{"compound": "m-ZrO2", "system": "substitutional F on the O site (FO), charge 0, spin 1/2, on the O site with 3 Zr at a mean 2.09 Å, about C1 symmetry, nucleus: F with 3 Zr at 2.19 to 2.28 Å and 1 O at 2.49 Å, part of the defect, 2.22 Å from the atom with the most spin", "method": "HSE06", "remark": "in a test radical the isotropic part was over 25% off the all-electron value", "¹⁹F principal hyperfine coupling constant (smallest in magnitude) [MHz]": 0.18, "¹⁹F principal hyperfine coupling constant (intermediate in magnitude) [MHz]": -0.88, "largest-magnitude principal value of the ¹⁹F hyperfine tensor [MHz]": 19.3, "core spin-polarization component of the ¹⁹F isotropic HFCC [MHz]": -2.51}